NaO$_8$V$_3$ in P2$_1$/m, (20$\bar{1}$) surface
functional: r²SCAN
surface energy: 0.4 J/m2

CS$_{14}$ in R$\bar{3}$m, (13$\bar{4}$1) surface
functional: r2SCAN+rVV10
surface energy: 0.2 J/m2

Hf2Rh3Cd in P4/mmm, (001) surface
functional: r²SCAN
surface energy: 1.4 J/m2

Mg2SnSe4 in Pnma, (121) surface
functional: r²SCAN
surface energy: 0.4 J/m2

S$_3$Sb$_4$Se$_3$ in P2$_1$/m, (10$\bar{2}$) surface
functional: r2SCAN+rVV10
surface energy: 0.3 J/m2

O$_{15}$Ra$_4$SrZr$_5$ in R$\bar{3}$m, (01$\bar{1}$2) surface
functional: r²SCAN
surface energy: 1.2 J/m2

Al$_2$MgSc in P4/mmm, (211) surface
functional: r²SCAN
surface energy: 1.4 J/m2

GaHo in Pm$\bar{3}$m, (111) surface
functional: r²SCAN
surface energy: 1.2 J/m2

Li2Ga2GeS6 in Fdd2, (110) surface
functional: r²SCAN
surface energy: 0.6 J/m2

B$_6$Ni$_{21}$Y$_2$ in Fm$\bar{3}$m, (100) surface
functional: r²SCAN
surface energy: 2.2 J/m2

Ag4TeSe2 in P1, (011) surface
functional: r2SCAN+rVV10
surface energy: 0.5 J/m2

Al$_2$CaNi$_3$ in P6/mmm, (11$\bar{2}$0) surface, no spin
functional: r2SCAN+rVV10
surface energy: 1.8 J/m2